Within DFT-r2SCAN, Te on As's site next to a vacancy of In in CuAu-I ordered InGaAs2 (P-4m2) (In and Ga in alternate (001) planes (the real alloy is mostly random), charge -2, atom: In with 3 As at 2.62 to 2.63 Å and 1 Te at 2.81 Å, 2.8 Å from the defect) is found to have a ground-state partial charge on indium from Bader analysis of 0.68 e and an In Bader charge variation ΔQ with respect to the perfect lattice of -0.03 e.
A surface In atom (bonded to 3 P, and to O of the adsorbate; 0.5 Å below the adsorbate-free surface's top heavy atom; one of 2 alike) beside intact adsorbed MoO2Cl2 on bare InP(110) (coverage 0.68 per nm²) was studied in r²SCAN on r²SCAN+rVV10 geometries, where its initial-state Bader charge of In (no core hole) equals 1.00 e and its final-state partial charge on In from Bader analysis, including the charge of the core hole equals 1.17 e.
A surface In atom (bonded to 5 O; 1.4 Å below the adsorbate-free surface's top heavy atom) beside reacted HCl (split into Cl (on In) and H (on O)) on bixbyite-phase In2O3(111) after hydroxylation, with 3.4 OH/nm² in bridging positions (0.56 nm⁻² coverage) was studied in r²SCAN on r²SCAN+rVV10 geometries (remark: other products may be lower), where its initial-state Bader charge of In (no core hole) equals 1.91 e and its final-state partial charge on In from Bader analysis, including the charge of the core hole equals 2.32 e.